Relaxed structures from a DFT study of Mo at the coincidence interface of Ru(0001) with β-Si3N4(0001)

They can include metastable forms and reference structures, such as a clean host or a free molecule. Learned potentials proposed many of the starting structures, and made any amorphous part.

A slab (MoN96Ru150Si72, net moment 2 μB), relaxed in r2SCAN with the first 67 atoms held:
319
Lattice="13.5215 0 0 -6.7608 11.71 0 0 0 35.77" pbc="T T F"
N 11.282 1.07 15.294
N 2.063 1.39 15.295
N 6.953 1.432 15.294
N 4.525 4.998 15.295
N 0.169 5.326 15.295
N 8.827 5.316 15.28
N -2.257 8.893 15.28
N 2.044 9.211 15.294
N 6.948 9.215 15.28
Si 5.221 1.648 15.429
Si -1.186 2.462 15.429
Si 9.543 3.704 15.356
Si -1.563 5.524 15.421
Si 5.563 6.399 15.421
Si 2.723 7.604 15.429
Si 5.194 9.401 15.356
Si -1.219 10.318 15.356
Si -4.003 11.5 15.421
N 4.496 0.027 15.486
N -2.228 3.9 15.486
N 4.488 7.787 15.486
N 9.013 0.001 16.692
Si 10.805 0.17 16.692
Si 7.971 1.469 16.692
N 8.974 2.833 16.679
N 2.252 3.904 16.69
Si 8.375 6.158 16.708
N -4.508 7.808 16.66
Si -2.761 8.08 16.708
Si 7.904 9.185 16.708
Si 1.502 10.075 16.692
N -0.181 10.261 16.679
N 4.724 10.329 16.679
Si 1.597 2.174 16.758
N -0.166 2.264 16.848
N 4.882 2.631 16.848
Si 4.079 4.202 16.758
Si 1.082 5.337 16.758
N 2.041 6.818 16.848
N -2.109 6.414 16.856
N 6.606 6.427 16.856
N -4.501 10.583 16.856
Ru -3.128 5.488 18.645
Ru 6.313 7.772 18.645
Ru -3.189 10.163 18.645
Ru 2.24 0.791 18.666
Ru -0.457 0.888 18.69
Ru 6.22 3.066 18.69
Ru 9.002 3.11 18.708
Ru 4.955 5.45 18.666
Ru 7.588 5.405 18.734
Ru -0.438 5.472 18.666
Ru -1.716 7.775 18.734
Ru 0.995 7.76 18.69
Ru -0.434 10.147 18.708
Ru -5.877 10.243 18.734
Ru 4.95 10.166 18.708
Ru 4.944 0.763 18.763
Ru 3.578 3.05 18.85
Ru -1.814 3.144 18.763
Ru 0.849 3.183 18.85
Ru 2.329 5.48 18.85
Ru -4.508 7.808 18.815
Ru 3.627 7.806 18.763
Ru 7.614 0.785 18.866
Ru 10.392 0.82 18.866
Ru 2.272 10.108 18.866
Mo 6.992 4.221 6.119
N 4.531 0.004 6.512
N 11.225 3.916 6.492
N 4.549 7.705 6.499
Si 9.408 3.665 6.63
N 11.255 1.08 6.684
N 2.086 1.441 6.684
N 6.897 1.803 6.729
N 0.192 5.317 6.72
Si 5.672 6.248 6.692
N -2.264 8.856 6.682
N 2.086 9.184 6.713
N 6.969 9.222 6.688
N 4.933 4.69 6.786
N 8.555 5.169 6.849
Si 2.814 0.039 6.942
Si 12.056 2.449 6.926
Si 5.381 9.186 6.926
Si -1.443 10.203 6.935
Si 5.324 1.476 7.005
Si -1.396 5.312 6.959
Si 2.881 7.808 6.96
N 8.976 0.009 8.008
Si 10.753 0.188 8.014
Si 1.546 2.305 8.033
N 2.286 3.917 8.032
Si -2.746 7.983 8.044
Si 7.966 9.234 8.035
Si 1.554 10.085 8.031
Si 7.979 1.472 8.066
N -0.231 2.521 8.127
Si 4.043 4.056 8.102
Si 1.218 5.326 8.05
N -2.098 6.326 8.147
N -4.494 7.816 8.051
N 4.682 10.23 8.112
N -0.233 10.353 8.122
N -4.459 10.656 8.143
N 4.608 2.376 8.24
N 9.082 2.823 8.169
Si 8.271 6.254 8.164
N 6.541 6.49 8.227
N 2.34 6.714 8.156
N 11.295 0.99 9.546
N 1.972 1.428 9.561
N 6.986 1.462 9.569
Si -1.213 2.44 9.603
Si 9.516 3.728 9.571
N -2.233 3.896 9.55
N 4.536 4.914 9.582
N 8.772 5.337 9.589
N 0.249 5.381 9.57
Si -1.514 5.515 9.617
Si 5.533 6.383 9.612
Si 2.734 7.635 9.621
N 4.495 7.826 9.569
N -2.213 8.797 9.555
N 1.97 9.23 9.56
N 7.006 9.298 9.556
Si 5.241 9.439 9.594
Si -1.218 10.249 9.607
Si -4.041 11.541 9.62
N -2.262 11.686 9.572
Si 5.228 1.591 9.672
N 9.013 0.003 10.999
Si 10.771 0.187 10.992
Si 7.982 1.437 11.002
Si 1.531 2.29 11.005
N -0.229 2.458 11.039
N 9.014 2.874 11.017
N 2.251 3.903 11.011
Si 4.006 4.093 11.02
Si 1.215 5.334 11.01
Si 8.287 6.194 11.019
N -2.02 6.373 11.043
N 2.248 6.771 11.05
N 9.011 7.808 10.997
Si -2.753 7.983 10.995
Si 7.973 9.237 10.995
Si 1.536 10.098 10.998
N -0.227 10.274 11.024
N 4.736 10.284 11.022
N -4.515 10.676 11.045
N 4.729 2.471 11.074
N 6.525 6.374 11.057
N 11.286 1.032 12.442
N 6.987 1.458 12.449
N -2.239 8.837 12.436
N 2.007 9.228 12.445
N 6.984 9.259 12.438
N 4.505 0.002 12.501
N 2.01 1.422 12.453
Si 5.226 1.618 12.517
Si -1.213 2.474 12.492
Si 9.512 3.717 12.46
N -2.251 3.905 12.494
N 4.52 4.937 12.463
N 8.771 5.326 12.451
N 0.225 5.354 12.456
Si -1.535 5.518 12.495
Si 5.545 6.379 12.5
Si 2.746 7.62 12.5
N 4.504 7.806 12.502
Si 5.221 9.421 12.463
Si -1.217 10.282 12.466
Si -4.014 11.527 12.496
N 9.014 0.001 13.912
Si 10.778 0.183 13.878
Si 7.979 1.438 13.882
Si 1.536 2.285 13.892
N -0.221 2.462 13.939
N 9.021 2.868 13.893
N 2.251 3.903 13.92
Si 4.008 4.095 13.897
Si 1.208 5.332 13.893
Si 8.294 6.196 13.877
N -2.03 6.381 13.938
N 6.538 6.377 13.944
N 2.239 6.766 13.942
N -4.509 7.809 13.893
Si -2.754 7.992 13.871
Si 7.974 9.236 13.871
Si 1.529 10.094 13.88
N -0.232 10.281 13.893
N 4.733 10.274 13.892
N -4.512 10.667 13.938
N 4.735 2.486 13.95
Ru 0.914 1.538 20.808
Ru 3.591 1.502 20.829
Ru 6.286 1.565 20.815
Ru 11.734 1.576 20.816
Ru -0.495 3.942 20.829
Ru 4.968 3.925 20.808
Ru 7.649 3.887 20.795
Ru 10.34 3.92 20.769
Ru 0.873 6.242 20.806
Ru 9.008 6.202 20.791
Ru 3.661 6.261 20.828
Ru -3.117 8.603 20.791
Ru -0.434 8.584 20.795
Ru 2.259 8.562 20.817
Ru 4.985 8.6 20.769
Ru 7.627 8.61 20.79
Ru -1.807 10.896 20.768
Ru 6.304 10.945 20.794
Ru 8.991 1.58 20.888
Ru 2.252 3.902 20.854
Ru -1.828 6.235 20.871
Ru 6.312 6.271 20.871
Ru -4.489 10.912 20.87
Ru 0.894 10.898 20.888
Ru 3.634 10.936 20.889
Ru 2.248 0.773 22.945
Ru 0.883 3.118 22.949
Ru 3.618 3.111 22.948
Ru -0.456 5.471 22.944
Ru 2.256 5.482 22.948
Ru 4.964 5.465 22.944
Ru 7.664 5.461 22.939
Ru 10.348 5.46 22.947
Ru -1.802 7.811 22.941
Ru 6.312 7.824 22.947
Ru -3.144 10.14 22.947
Ru 7.656 10.149 22.94
Ru 4.962 0.764 22.965
Ru 7.645 0.776 22.958
Ru 10.369 0.796 22.958
Ru 13.065 0.784 22.954
Ru 6.306 3.118 22.953
Ru 9.012 3.144 22.954
Ru 11.701 3.128 22.964
Ru 0.906 7.809 22.953
Ru 3.616 7.819 22.965
Ru 9.013 7.807 22.959
Ru -0.471 10.138 22.954
Ru 2.265 10.14 22.957
Ru 4.976 10.14 22.955
Ru 0.903 1.561 25.111
Ru 3.601 1.559 25.109
Ru 6.306 1.562 25.115
Ru 9.012 1.56 25.114
Ru 11.722 1.56 25.116
Ru -0.45 3.904 25.109
Ru 2.252 3.901 25.088
Ru 4.954 3.903 25.111
Ru 7.659 3.904 25.107
Ru 10.362 3.905 25.112
Ru -1.807 6.244 25.115
Ru 0.899 6.24 25.111
Ru 3.606 6.24 25.11
Ru 6.31 6.246 25.114
Ru 9.011 6.242 25.103
Ru -3.155 8.584 25.102
Ru -0.453 8.583 25.107
Ru 2.251 8.579 25.114
Ru 4.961 8.587 25.113
Ru 7.661 8.587 25.102
Ru -4.507 10.924 25.116
Ru -1.806 10.922 25.113
Ru 0.901 10.925 25.115
Ru 3.605 10.928 25.116
Ru 6.312 10.928 25.109
Ru -0.449 0.778 27.248
Ru 2.253 0.778 27.237
Ru 4.955 0.776 27.25
Ru 7.661 0.777 27.24
Ru 10.365 0.777 27.241
Ru 0.9 3.12 27.241
Ru 3.604 3.118 27.241
Ru 6.307 3.121 27.248
Ru 9.011 3.121 27.241
Ru -0.452 5.46 27.237
Ru 2.253 5.461 27.24
Ru 4.956 5.461 27.236
Ru 7.662 5.463 27.24
Ru 10.363 5.463 27.242
Ru -1.806 7.804 27.24
Ru 0.898 7.801 27.249
Ru 6.311 7.804 27.242
Ru -3.157 10.142 27.242
Ru -0.452 10.143 27.241
Ru 2.252 10.145 27.242
Ru 4.958 10.146 27.241
Ru 7.662 10.143 27.24
Ru 11.717 3.121 27.251
Ru 3.606 7.803 27.251
Ru 9.013 7.803 27.253
Ru 0.899 1.561 29.289
Ru 3.605 1.556 29.288
Ru 6.31 1.559 29.288
Ru 9.012 1.557 29.288
Ru 11.719 1.556 29.288
Ru -0.453 3.899 29.288
Ru 2.253 3.899 29.281
Ru 4.953 3.897 29.288
Ru 7.662 3.9 29.287
Ru 10.364 3.901 29.288
Ru -1.803 6.241 29.293
Ru 0.904 6.24 29.288
Ru 3.604 6.242 29.288
Ru 6.307 6.241 29.293
Ru 9.012 6.241 29.29
Ru -3.156 8.583 29.29
Ru -0.454 8.584 29.288
Ru 2.25 8.581 29.288
Ru 4.96 8.584 29.288
Ru 7.661 8.583 29.29
Ru -4.509 10.927 29.294
Ru -1.805 10.923 29.288
Ru 0.901 10.926 29.288
Ru 3.603 10.927 29.289
Ru 6.31 10.923 29.287
